crystal & space group & method & result \\
\hline
monoclinic NaBaScSi$_{2}$O$_{7}$ & P2$_{1}$/m, No. 11 & r2SCAN shifted to the HSE06 gap & long-wavelength refractive index 1.71; ε$_{∞}$ 2.93; 589 nm refractive index 1.73; birefringence Δn at long wavelengths 0.028; birefringence at 589 nm 0.030; Abbe no. 54 \\
Y2MnTe4 & Fd-3m & r2SCAN+rVV10 shifted to the HSE06 gap & long-wavelength refractive index 2.75; ε$_{∞}$ 7.58; 589 nm refractive index 3.23; direct optical absorption onset E$_{onset}$ at 1 μm⁻¹ 2.24 eV; calculated energy difference ΔE (absorption onset minus band gap) 1.01 eV; direct optical absorption onset E$_{onset}$ at 10 μm⁻¹ 2.63 eV \\
monoclinic K$_{2}$UTiS$_{6}$ & Cm, No. 8 & r2SCAN shifted to the HSE06 gap & long-wavelength refractive index 3.44; ε$_{∞}$ 11.8; 589 nm refractive index 2.46; birefringence Δn at long wavelengths 0.177; birefringence at 589 nm 0.686; direct optical absorption onset E$_{onset}$ at 1 μm⁻¹ 1.06 eV \\
monoclinic BaIn$_{2}$P$_{2}$ & P2$_{1}$/m, No. 11 & r2SCAN+rVV10 shifted to the HSE06 gap & long-wavelength refractive index 3.30; ε$_{∞}$ 10.9; 589 nm refractive index 3.98; birefringence Δn at long wavelengths 0.090; birefringence at 589 nm 0.067; direct optical absorption onset E$_{onset}$ at 1 μm⁻¹ 1.49 eV \\
orthorhombic RbAlSe$_{2}$ & Fddd, No. 70 & r2SCAN+rVV10 shifted to the HSE06 gap & long-wavelength refractive index 2.03; ε$_{∞}$ 4.12; 589 nm refractive index 2.10; birefringence Δn at long wavelengths 0.071; birefringence at 589 nm 0.077; Abbe no. 20 \\
orthorhombic RbTlCu$_{2}$Cl$_{4}$ & I222, No. 23 & r2SCAN shifted to the HSE06 gap + SOC & long-wavelength refractive index 1.89; ε$_{∞}$ 3.59; 589 nm refractive index 1.95; birefringence Δn at long wavelengths 0.018; birefringence at 589 nm 0.020; Abbe no. 21 \\
monoclinic PdSe$_{2}$Cl$_{2}$ & C2/m, No. 12 & r2SCAN+rVV10 shifted to the HSE06 gap & long-wavelength refractive index 4.21; ε$_{∞}$ 17.8; 589 nm refractive index 2.83; birefringence Δn at long wavelengths 1.889; birefringence at 589 nm 0.534; direct optical absorption onset E$_{onset}$ at 1 μm⁻¹ 0.67 eV \\
triclinic Pb$_{3}$P$_{4}$O$_{13}$ & P$\bar{1}$, No. 2 & r2SCAN shifted to the HSE06 gap + SOC & long-wavelength refractive index 1.85; ε$_{∞}$ 3.44; 589 nm refractive index 1.89; birefringence Δn at long wavelengths 0.015; birefringence at 589 nm 0.018; Abbe no. 35 \\
MgTc2O8 & P-3m1 & r2SCAN+rVV10 shifted to the HSE06 gap & long-wavelength refractive index 2.01; ε$_{∞}$ 4.02; 589 nm refractive index 2.08; birefringence Δn at long wavelengths 0.034; birefringence at 589 nm 0.038; Abbe no. 20 \\
tetragonal Ac$_{2}$HfO$_{2}$N$_{2}$ & I4/mmm, No. 139 & r2SCAN shifted to the HSE06 gap & long-wavelength refractive index 2.40; ε$_{∞}$ 5.78; 589 nm refractive index 2.58; birefringence Δn at long wavelengths 0.112; birefringence at 589 nm 0.250; direct optical absorption onset E$_{onset}$ at 1 μm⁻¹ 2.34 eV \\
cubic V$_{4}$SiSe$_{4}$S$_{4}$ & F$\bar{4}$3m, No. 216 & r2SCAN shifted to the HSE06 gap & long-wavelength refractive index 3.16; ε$_{∞}$ 10.0; 589 nm refractive index 2.70; direct optical absorption onset E$_{onset}$ at 1 μm⁻¹ 1.53 eV; calculated energy difference ΔE (absorption onset minus band gap) 0.11 eV; direct optical absorption onset E$_{onset}$ at 10 μm⁻¹ 1.69 eV \\
triclinic C$_{10}$H$_{9}$NO$_{3}$S & P$\bar{1}$, No. 2 & r2SCAN+rVV10 shifted to the HSE06 gap & long-wavelength refractive index 1.75; ε$_{∞}$ 3.07; 589 nm refractive index 1.79; birefringence Δn at long wavelengths 0.313; birefringence at 589 nm 0.352; Abbe no. 24 \\
rhombohedral CoIn(BO$_{3}$)$_{2}$ & R$\bar{3}$, No. 148 & r2SCAN+U shifted to the HSE06 gap & long-wavelength refractive index 1.99; ε$_{∞}$ 3.95; 589 nm refractive index 2.04; birefringence Δn at long wavelengths 0.143; birefringence at 589 nm 0.163; Abbe no. 25 \\
CeCoPa2O8 & P2/m & r2SCAN+U shifted to the HSE06 gap & long-wavelength refractive index 2.29; ε$_{∞}$ 5.24; 589 nm refractive index 2.38; birefringence Δn at long wavelengths 0.048; birefringence at 589 nm 0.064; Abbe no. 16 \\
rhombohedral NiAl$_{2}$GeO$_{6}$ & R3, No. 146 & r2SCAN+U shifted to the HSE06 gap & long-wavelength refractive index 1.85; ε$_{∞}$ 3.42; 589 nm refractive index 1.87; birefringence Δn at long wavelengths 0.014; birefringence at 589 nm 0.014; Abbe no. 56 \\
hexagonal MnInO$_{3}$ & P6$_{3}$/mmc, No. 194 & r2SCAN+U shifted to the HSE06 gap & long-wavelength refractive index 2.18; ε$_{∞}$ 4.77; 589 nm refractive index 2.42; birefringence Δn at long wavelengths 0.151; birefringence at 589 nm 0.557; direct optical absorption onset E$_{onset}$ at 1 μm⁻¹ 2.26 eV \\
Sr2WO5 & Pnma & r2SCAN shifted to the HSE06 gap & long-wavelength refractive index 2.04; ε$_{∞}$ 4.18; 589 nm refractive index 2.10; birefringence Δn at long wavelengths 0.034; birefringence at 589 nm 0.039; Abbe no. 28 \\
monoclinic C$_{3}$H$_{6}$N$_{4}$O$_{5}$ & P2$_{1}$/c, No. 14 & r2SCAN+rVV10 shifted to the HSE06 gap & long-wavelength refractive index 1.69; ε$_{∞}$ 2.85; 589 nm refractive index 1.72; birefringence Δn at long wavelengths 0.089; birefringence at 589 nm 0.100; Abbe no. 35 \\
RbSb(SO4)2 & R32 & r2SCAN shifted to the HSE06 gap & long-wavelength refractive index 1.75; ε$_{∞}$ 3.06; 589 nm refractive index 1.78; birefringence Δn at long wavelengths 0.029; birefringence at 589 nm 0.026; Abbe no. 30 \\
rhombohedral Y$_{3}$Ag$_{3}$HfTe$_{8}$ & R$\bar{3}$m, No. 166 & r2SCAN shifted to the HSE06 gap + SOC & long-wavelength refractive index 3.13; ε$_{∞}$ 9.81; 589 nm refractive index 4.20; birefringence Δn at long wavelengths 0.150; birefringence at 589 nm 0.338; direct optical absorption onset E$_{onset}$ at 1 μm⁻¹ 1.37 eV \\
monoclinic RbLiPaS$_{3}$ & P2$_{1}$/m, No. 11 & r2SCAN+rVV10 shifted to the HSE06 gap & long-wavelength refractive index 2.07; ε$_{∞}$ 4.27; 589 nm refractive index 2.24; birefringence Δn at long wavelengths 0.170; birefringence at 589 nm 0.322; direct optical absorption onset E$_{onset}$ at 1 μm⁻¹ 2.18 eV \\
Ca2Ti2SnO8 & C2/m & r2SCAN shifted to the HSE06 gap & long-wavelength refractive index 1.97; ε$_{∞}$ 3.89; 589 nm refractive index 2.02; birefringence Δn at long wavelengths 0.122; birefringence at 589 nm 0.138; Abbe no. 29 \\
Rb3Mn2SnCl9 & P-3m1 & r2SCAN+U+rVV10 shifted to the HSE06 gap & long-wavelength refractive index 1.84; ε$_{∞}$ 3.38; 589 nm refractive index 1.89; birefringence Δn at long wavelengths 0.007; birefringence at 589 nm 0.006; Abbe no. 20 \\
CsNdNb2O7 & Pmc21 & r2SCAN shifted to the HSE06 gap & long-wavelength refractive index 2.03; ε$_{∞}$ 4.11; 589 nm refractive index 2.07; birefringence Δn at long wavelengths 0.058; birefringence at 589 nm 0.055; Abbe no. 32 \\
monoclinic Rb2Li2USe4 & C2/m & r2SCAN+rVV10 shifted to the HSE06 gap & long-wavelength refractive index 2.10; ε$_{∞}$ 4.40; 589 nm refractive index 2.18; birefringence Δn at long wavelengths 0.103; birefringence at 589 nm 0.134; direct optical absorption onset E$_{onset}$ at 1 μm⁻¹ 2.81 eV \\
triclinic C$_{5}$H$_{15}$Cl$_{2}$NPW & P$\bar{1}$, No. 2 & r2SCAN+rVV10 shifted to the HSE06 gap & long-wavelength refractive index 1.84; ε$_{∞}$ 3.37; 589 nm refractive index 1.89; birefringence Δn at long wavelengths 0.138; birefringence at 589 nm 0.173; Abbe no. 19 \\
K2ZnO2 & Ibam & r2SCAN shifted to the HSE06 gap & long-wavelength refractive index 1.73; ε$_{∞}$ 2.99; 589 nm refractive index 1.77; birefringence Δn at long wavelengths 0.064; birefringence at 589 nm 0.071; Abbe no. 27 \\
monoclinic Ag$_{3}$NbCl$_{2}$F$_{6}$ & C2/m, No. 12 & r2SCAN shifted to the HSE06 gap & long-wavelength refractive index 1.76; ε$_{∞}$ 3.08; 589 nm refractive index 1.79; birefringence Δn at long wavelengths 0.098; birefringence at 589 nm 0.111; Abbe no. 25 \\
trigonal K$_{2}$OsCdH$_{6}$ & P$\bar{3}$m1, No. 164 & r2SCAN shifted to the HSE06 gap & long-wavelength refractive index 1.88; ε$_{∞}$ 3.54; 589 nm refractive index 1.94; birefringence Δn at long wavelengths 0.297; birefringence at 589 nm 0.353; Abbe no. 21 \\
orthorhombic Sr2AlSbS5 & Cmc2_1 & r2SCAN shifted to the HSE06 gap & long-wavelength refractive index 2.52; ε$_{∞}$ 6.34; 589 nm refractive index 2.74; birefringence Δn at long wavelengths 0.168; birefringence at 589 nm 0.254; direct optical absorption onset E$_{onset}$ at 1 μm⁻¹ 2.54 eV \\
monoclinic HgCrF$_{5}$ & C2/c, No. 15 & r2SCAN+U shifted to the HSE06 gap & long-wavelength refractive index 1.62; ε$_{∞}$ 2.62; 589 nm refractive index 1.64; birefringence Δn at long wavelengths 0.068; birefringence at 589 nm 0.075; Abbe no. 42 \\
monoclinic KYb(CO$_{3}$)$_{2}$ & C2/c, No. 15 & r2SCAN shifted to the HSE06 gap & long-wavelength refractive index 1.62; ε$_{∞}$ 2.63; 589 nm refractive index 1.64; birefringence Δn at long wavelengths 0.134; birefringence at 589 nm 0.148; Abbe no. 39 \\